r²SCAN-D4//PBE0-D3(BJ) gives gaseous CoCl2(NH2Me) an energy of the broken-symmetry doublet relative to the quartet of 48.0 kJ/mol. ωB97M(2)//PBE0-D3(BJ) gives gaseous TiMe an energy of the broken-symmetry doublet relative to the quartet of 26.9 kJ/mol. r²SCAN-D4//PBE0-D3(BJ) gives gaseous Ti(NMe2) an energy of the broken-symmetry doublet relative to the quartet of 40.7 kJ/mol. ωB97M(2)//PBE0-D3(BJ) predicts that gaseous VCl2 has an energy of the broken-symmetry doublet relative to the quartet of 80.6 kJ/mol. ωB97M-V//PBE0-D3(BJ) gives gaseous RhCl2 an energy of the broken-symmetry doublet relative to the quartet of 43.3 kJ/mol. r²SCAN-D4//PBE0-D3(BJ) gives gaseous CoCl2(C2H4) an energy of the broken-symmetry doublet relative to the quartet of 38.1 kJ/mol. ωB97M-V//PBE0-D3(BJ) predicts that gaseous CoCl2(AsH3) has an energy of the broken-symmetry doublet relative to the quartet of 70.6 kJ/mol. PBE0-D3(BJ) predicts that gaseous Co(nacnac)2 (nacnac: N,N'-dimethyl-2,4-pentanediiminato) has an energy of the broken-symmetry doublet relative to the quartet of 63.8 kJ/mol.